| crystal | symmetry | case | measured | theory | remark | result |
|---|---|---|---|---|---|---|
| F-43m SiGe host with gallium incorporated at 0.926% of the silicon lattice positions (2.2×10²⁰ cm⁻³) | - | ordered alloy, periodic array of neutral dopants, at the undoped r2SCAN lattice, no spin-orbit coupling | - | TASK on r2SCAN geometries | not checked against measurements | VBM shift upon doping, with host-core alignment 0.046 eV; Bloch spectral weight of the VB edge 97 %; percentage contribution of gallium to the valence band maximum (VBM) 1.3 %; change in CBM energy due to doping, with the host atom cores as reference 0.018 eV; CBM spectral weight 99 %; atom-projected weight of Ga at the conduction band edge E_C 0.3 % |
| alpha-quartz O2Si | P3_221 | carbon substitutional on oxygen neighboring interstitial hydrogen, charge -1, atom: Si with 3 O at 1.65 to 1.66 Å and 1 C at 1.73 Å, 1.7 Å from the defect | - | PBEsol ΔSCF on r2SCAN geometries | such values missed their lab check; the frozen core may make Si's shifts 10 to 20% too large | Si 2p binding energy shift with respect to the pristine bulk -2.57 eV |
| MgF2(110) | - | reaction Mg* + F* + SiCl4(g) → MgCl* + SiFCl3(g) at a top Mg atom (originally bonded to 5 F), 1.58 nm² cell | - | RPBE//r2SCAN+rVV10 | not checked against measurements; a state may be metastable | reaction energy of the ligand's uptake 0.65 eV |
| 9R Li | - | averaged over orientations, single crystal with fully diffuse surfaces | - | r2SCAN + a Boltzmann size-effect model | - | ρ_film (5 nm, 295 K) 18.5 μΩ-cm; ρ_film (10 nm, 295 K) 13.9 μΩ-cm; ρ_film (20 nm, 295 K) 11.5 μΩ-cm; ρ_film (50 nm, 295 K) 10.0 μΩ-cm |
| polar orthorhombic (Pca21) ZrO2 with Ge on 6.25% of the cation sites | - | stress-free, one quasi-random Zr30Ge2O64 cell | - | r2SCAN meta-GGA | not checked against measurements | ε_∞ (mean) 4.97 |
| reaction Mo(C6H6)2(g) + 2 SiH2I2(g) → MoSi2(s) + 2 C6H6(g) + 4 HI(g) | - | - | - | optB88-vdW//rev-vdW-DF2 | this method missed its lab check, putting depositions too far uphill | electronic contribution to the reaction energy -0.24 eV; Gibbs free energy of reaction at 200 °C and 1 bar partial pressure of each gas -2.20 eV; Gibbs free energy of reaction at 300 °C and 1 bar partial pressure of each gas -2.57 eV; Gibbs free energy of reaction at 400 °C and 1 bar partial pressure of each gas -2.95 eV |
| NiCp2 adsorbed on bare α-Al2O3(0001) | - | coverage 0.73 per nm², intact | - | HSE06-D3//r2SCAN+rVV10 | not checked against measurements; partly dissociated, with a bond stretched by over 18% | adsorption energy E_ads (negative = exothermic) -2.56 eV |
| low-density amorphous InGaZnO4 (5.24 g/cm³) | - | Ga atom (bonded to 4 O; 3.40 Å from the defect) at an O vacancy holding one H (charge -1; as H on metal; the missing O was bonded to 1 In, 1 Ga and 1 Zn; nearest metals Ga at 1.7 Å, Zn at 1.9 Å, Zn at 2.9 Å, In at 3.2 Å and In at 3.6 Å) | - | HSE06 on r2SCAN geometries | such values missed their lab check; a learned potential made the glass; it may ionize in a larger cell; metals trap two of the electrons, and in HSE06 such forms are almost never as stable as charge +1 | gallium-71 quadrupolar coupling C_Q 12.7 MHz |
| polar o-phase (Pca21) HfO2 (100) film with 6 layers of metal ions and vacuum on both sides | - | polar axis c, 1×2 cell, bare, doped with 2 Gd for Hf and 1 O vacancy per 51 Å² cell, dopants in the outermost cation layer | - | PBEsol on r2SCAN+rVV10 geometries | the same calculation in r2SCAN+rVV10 missed its lab check; the doped film is only metastable; the doped film is only metastable with the dopants in the middle | segregation energy referenced to dopants in the middle of the film (negative when segregation is favored) -0.678 eV per Gd |
| GeH4 adsorbed on silicon (100)-(2×1) with one OH and one H on every dimer, the OH groups lined up on the same side of the row | - | coverage 0.85 per nm², intact | - | ωB97M-V//r2SCAN+rVV10 | not checked against measurements | adsorption energy E_ads (negative = exothermic) -0.30 eV |
| Y-substituted GaN in the layered hexagonal phase, kept flat, with Y at 33.3% cation-site occupancy | - | stress-free, one quasi-random Ga32Y16N48 cell | - | DFT-LDA | not checked against measurements | unit-cell dimension a 3.511 Å; c-axis lattice parameter 4.721 Å |
| the aqueous conversion of [Ta(OH)3(H2O)3]²⁺ (distorted octahedral, singlet) to [Ta(OH)3(H2O)4]²⁺ (pentagonal bipyramidal, singlet) | - | balanced by liquid water | - | LC-ωPBE-D3(BJ)/SMD//B3LYP-D4 with no outer waters | not checked against measurements | standard Gibbs energy change (ΔG°, 25 °C) 21.6 kJ mol⁻¹ |
| pristine W(110) | - | tetrakis(tert-butoxo)hafnium adsorbed on a full inhibitor layer of ethanol (bound by EtOH → C2H5O* + ½ H2; 6.7 per nm²), less one molecule per cell,, 1.48 nm² cell, gas at 10 Pa | - | transition-state theory on optB88-vdW//r2SCAN+rVV10 | not checked against measurements; the reference layer relaxed to a lower form; with estimated vibrations | log₁₀ of the equilibrium fractional surface coverage of the undissociated molecule at 250 °C, reactions excluded -6.3 |
| substitutional nitrogen impurity (N_O) in amorphous In-Ga-Zn-O of composition In:Ga:Zn = 1:2:1 | - | mean over sites | - | HISS | a learned potential made the glass; not checked against measurements, and a related check on crystals missed; the sites that gave a value needn't be typical | ΔE_rxn of O vacancy filling (½N2 reference, charge 0 → -1, E_F = E_C, negative when favored) -0.47 eV; ΔE_rxn of O vacancy filling (½N2 reference, charge +2 → -1, E_F = E_C, negative when favored) -1.46 eV |
| a Ge dangling bond (backed by three Ge) near the interface of nitrided GeO2 on Ge(001) | - | 0.9 Å into the Ge from interface 2 | - | HSE06 hybrid DFT | one site in one model | M_tot (spin) for charge state -1 0.00 Bohr magnetons; distance from the Ge atom to its nearest bonded neighbour, Ge, charge state -1 2.532 Å; atomic charge of Ge in the intrinsic atomic orbital basis, charge state -1 -0.07 e |
| adsorbed NO on Si-terminated CoSi2(111) carrying 2.7 pre-adsorbed Co per nm² | - | 1.12 nm² cell | - | rev-vdW-DF2 | the program warned about an electronic state | nearest surface Co distance from adsorbate N 1.64 Å; length of the N–O bond in the adsorbed state 1.17 Å |
| gas-phase ion-pair formation e⁻ + tBuCOOH → (CH3)2CC(O)OH⁺ (rearranged) + CH3⁻ + e⁻ | - | parent molecule: pivalic acid | - | B2GP-PLYP-D3(BJ)//ωB97X-D3(BJ) | not checked against measurements | thermochemical threshold at 0 K 10.38 eV |
| Al(CH3)3 on Ru(0001) with 5.9 preadsorbed CH3 per nm² | - | 1.02 nm² cell | - | rev-vdW-DF2 | this method missed its lab check on clean surfaces; the layer rearranges into a higher form than its reference, and a lower one may exist | E_ads (negative if bound) -1.15 eV |
| gaseous SnH3(OMe) | - | name: trihydrido(methoxo)tin | - | ωB97M-V//ωB97X-D3(BJ) | the ion is at best metastable | weight of Sn-centered 5p orbitals in the relaxed anion's excess-electron orbital 47 %; weight of Sn-centered 5s orbitals in the relaxed anion's excess-electron orbital 16 %; weight of H-centered 1s orbitals in the relaxed anion's excess-electron orbital 16 %; weight of O-centered 2p orbitals in the relaxed anion's excess-electron orbital 14 %; rms radius of the added electron's orbital at the anion equilibrium geometry 2.1 Å |
| amorphous oxide with a metal composition of In:Ga:Zn = 5:1:6 | - | O atom (bonded to 2 In, 1 Ga and 1 Zn; 2.98 Å from the defect) at an O vacancy (charge +2; the missing O was bonded to 2 In and 2 Zn; nearest metals Zn at 1.9 Å, In at 2.2 Å, In at 2.3 Å, Zn at 2.6 Å and Ga at 3.2 Å) | - | r2SCAN meta-GGA | not checked against measurements; a learned potential made the glass; without the cell's charged background, about 0.2 eV higher per unit of positive charge; with the core hole its sign may differ | ΔE_B(O 1s, initial state) with respect to the pristine-film O average 0.08 eV; initial-state O 1s core-level shift (CLS) from the same atom's binding energy in the pristine structure -0.07 eV |
| gas-phase abstraction from BCl3 by SiCl3 to form BCl2 and SiCl4 | - | - | - | r2SCAN-D4//ωB97X-D3(BJ) | - | Δ_rH(298 K) 38.6 kJ mol⁻¹ |
| initially bare Pt(111), after adsorbing 11.2 Cl per nm² | - | 0.80 nm² cell | - | r2SCAN+rVV10 | a rebuilt layer, which a real surface needn't reach; r2SCAN+rVV10's magnetism here may be an artefact; this method missed its lab check on level shifts | vacuum level relative to the Fermi level 7.15 eV; Δφ vs. the unmodified surface 1.36 eV |
| gas-phase formation of BCl2N(CH3)2 and HCl from BCl3 and HN(CH3)2 by protonolysis | - | - | - | ωB97X-D3(BJ) | - | length of the reacting B–Cl bond in the first reactant 1.74 Å; first-reactant Mayer bond order for the B–Cl bond that undergoes reaction 1.33; Hirshfeld atomic charge on boron in reactant 1 0.16 e; d(H–N) of the reacting bond in the second reactant 1.01 Å; H-N Mayer BO (reacting bond, reactant 2) 0.98 |
| 5-layer stack of WS2 in AbA BcB CaC BcB CbC stacking | - | sites lettered from the bottom, anions in capitals | - | DFT-LDA | not checked against measurements; the LDA lacks long-range dispersion | interlayer binding energy E_b per interface 12.24 meV/Å² |
| B2 LaMg | Pm-3m | - | a = 3.97 Å (CsCl type) | DFT (PBEsol) | - | length of lattice vector a 3.911 Å |
| pristine Mo(110) | - | reaction Mo(PhEt)2 → Mo(PhEt)* + PhEt* (Mo(PhEt)2 = bis(ethylbenzene)molybdenum) at a full inhibitor layer of aniline (bound by aniline → C6H6N* + ½ H2; 2.6 per nm²), 1.54 nm² cell, gas at 10 Pa | - | transition-state theory on r2SCAN+rVV10 | not checked against measurements; a structure isn't fully relaxed; from a constrained structure, not a true saddle; its electronic state is in doubt; the final products' energy is unknown; the inhibitors move aside, over an unknown barrier; with estimated vibrations | log10 of the site-normalized net reaction rate in s⁻¹ at 150 °C, with competing channels neglected -66.6; log10 of the site-normalized net reaction rate in s⁻¹ at 250 °C, with competing channels neglected -54.1; log10 of the site-normalized net reaction rate in s⁻¹ at 350 °C, with competing channels neglected -45.5 |
| gaseous Nb(NH2)3 | - | name: triamidoniobium | - | r2SCAN-D4//ωB97X-D3(BJ) | not checked against measurements; a ground state's spin is unsure | electron affinity E(optimized neutral) − E(optimized anion) 0.13 eV; vertical detachment energy of the anion 0.80 eV |
| clean gold (111) surface | - | ordered monolayer of the thiol C6HF5S (R-SH → RS* + ½ H2, R = pentafluorophenyl), 2.75 molecules per nm², 1 per cell | - | rev-vdW-DF2 | without the metal adatoms that real thiolates bind; without the herringbone reconstruction | average number of bonds to the surface 2 per molecule; average S–Au bond length (molecule–surface) 2.51 Å |
| gas-phase dissociative electron attachment e⁻ + Ni(CO)2(CNMe) → Ni(CO)2 + CNMe⁻ (as loosely held pieces) | - | CNMe: methyl isocyanide | - | PBE0-D3(BJ)//ωB97X-D3(BJ) | not checked against measurements | thermochemical threshold at 0 K 1.92 eV |
| gaseous Ti(MeCp)I3 | - | name: triiodo(methylcyclopentadienyl)titanium | - | B2GP-PLYP-D3(BJ)//ωB97X-D3(BJ) | not checked against measurements | vertical IE 8.31 eV; ionization energy (adiabatic, cation rearranged) 8.27 eV; electron affinity E(optimized neutral) − E(optimized anion) 2.06 eV |
| gaseous PbH | - | name: lead monohydride | - | binary-encounter-Bethe (BEB) theory on Hartree-Fock orbitals with an ωB97M-V threshold | not checked against measurements; too low, as an outer core shell is left out | peak total electron-impact ionisation cross-section 5.81 Å²; energy of the electron-impact ionisation cross-section maximum 42 eV |
| hydroxylated m-HfO2(-111) with terminal and bridging OH coverages of 2.3 and 2.3 nm⁻² | - | Hf atom (bonded to O and 11 C, and to O of the surface) of intact adsorbed Hf(MeCp)2Me(OMe), coverage 0.76 per nm² | - | r2SCAN ΔSCF on r2SCAN+rVV10 geometries | its lab check passed, but had no case like this; less sure for a transition metal in a compound | Hf 4f7/2 chemical shift referenced to the substrate's own Hf 4f7/2 line -0.26 eV; Hf 4f7/2 CLS in the initial-state approximation, relative to the substrate peak 0.00 eV; final-state contribution to the Hf 4f7/2 core-level shift relative to the substrate peak -0.26 eV |